First-principles data

## Mg4CdTe5 (P21, no. 4), (001)-oriented surface, against: water
HSE06, as a correction to r2SCAN+rVV10 results
remark: about 0.4 eV more on a face of like energy
ionization energy (HSE06): 6.21 eV
EA (HSE06): 3.22 eV

## Li2CuPO4 (P3221)
HSE06 results
heat of formation: -2.06 eV per atom

## HfTi2Mo3C6 (P63/mcm), (11-20) surface
r2SCAN results
vacuum work function: 3.81 eV

## Cs4Sb4TeS7 (P-1, no. 2)
HSE06 results
computed band gap with SOC: 2.31 eV

## LiMg3Ti7SiO16 (P1, no. 1)
HSE06 results
mean atomic volume: 10.8 Å³/atom

## La2W2O9 (P21/c), (010) surface
r2SCAN results
surface energy γ: 0.93 J m-2

## In2SeS (P3m1), (10-14) surface
r2SCAN+rVV10 results
remark: perhaps lowered by a distortion
surface energy γ: 0.25 J m-2

## Li11Ti24N36 (P2/m, no. 10), hydrogen at an interstitial site
r2SCAN results
binding energy for single-H insertion: 2.06 eV
ΔV on adding one H atom: 0.9 Å^3
total magnetic moment of the cell with one extra H atom relative to the pristine cell: 0.00 Bohr magnetons

## In3AlP4 (P-43m, no. 215)
derived from HSE06, and from the study of doping limits (r2SCAN, against HSE06's band edges) results
energy difference between the n-type and p-type doping limits: 2.61 eV

## Bi2Se3 (bismuth selenide) (P-31c, no. 163)
vdW-DF3-opt2 results
heat of formation: -0.36 eV per atom
experiment: Bi2Se3 (R-3m): formation enthalpy = -33.5 kcal/mol, or -0.291 eV/atom (298 K, high-temperature calorimetry)

## Bi4FeAl3O12 (R3c, no. 161)
r2SCAN+U results
bulk modulus: 125 GPa

## VMoAl3Si (C2)
r2SCAN results
average energy of a set of vacancies: 2.49 eV

## CaSb2O4 (C2/m, no. 12)
r2SCAN results
bulk modulus: 25 GPa

## AgVP2S6 (P2/c, no. 13)
HSE06 results
computed band gap: 1.53 eV

## SrCa2CdO4 (R-3m)
r2SCAN results
mean atomic volume: 14.3 Å³/atom

## MgAl2ON2HF (P-3m1, no. 164)
HSE06 results
computed band gap: 0.47 eV

## NiIrGe2 (Pmn21)
r2SCAN results
bulk modulus: 170 GPa

## CsCl-type CsI (Pm-3m)
r2SCAN+rVV10 results
bulk modulus: 14 GPa
experiment: bulk modulus = 12.5 GPa (piston volume)

## Li2ScO2F (P-3m1)
r2SCAN results
net spin moment: 0.00 μ_B/atom

## ThSiSe (P21/m, no. 11)
r2SCAN results
mass density: 7.82 g cm⁻³
crystal binding energy relative to isolated atoms: 5.73 eV per atom
Fermi-level density of states: 0.077 per eV per atom
experiment: ThSiSe (tetragonal, P4/nmm): density = 7.96 g/cm³ (directly measured density)

## Zr5AgGa3 (P63/mcm, no. 193), (11-22)-oriented surface
r2SCAN results
vacuum work function: 3.95 eV

## RbSrCl3 (R-3, no. 148)
r2SCAN+rVV10 results
net spin moment: 0.00 μ_B/atom

## Cs2Nb40Sb11Te4I2 (Imm2, no. 44)
r2SCAN+rVV10 results
mean surface energy of the equilibrium morphology: 0.35 J m-2
surface area fraction of the dominant form on the equilibrium crystal shape: 87 %
equilibrium crystal shape (ECS) flatness: 11.88
elongation of the equilibrium crystal habit: 1
Wulff shape sphericity Ψ: 0.40

## CuSn2As3 (Cmc21, no. 36)
r2SCAN+rVV10 results
bulk modulus: 63 GPa

## Zn5O4F2 (Pnnm, no. 58)
r2SCAN results
heat of formation: -1.88 eV per atom

## Zr4TiC5 (R-3m, no. 166)
r2SCAN results
bulk modulus: 234 GPa

## Ba24AgIn15P32 (P1, no. 1), nonmagnetic calculation
HSEsol results
mass density: 4.84 g cm⁻³

## TcSi23O47F (P1, no. 1)
r2SCAN results
modulus of rigidity: 38 GPa
modulus of elasticity in tension: 82 GPa

## TiWO2(PO4)2 (Pmn21, no. 31), element: O
r2SCAN+U results
surface oxygen vacancy formation energy: 3.44 eV

## Ti3V2As3 (P63/mcm, no. 193)
r2SCAN+rVV10 results
mean atomic volume: 14.8 Å³/atom

## TlYTeSe (R3m)
r2SCAN+rVV10 results
net spin moment: 0.00 μ_B/atom

## K6Si2H5S4F (P21, no. 4)
HSEsol results
computed band gap: 4.35 eV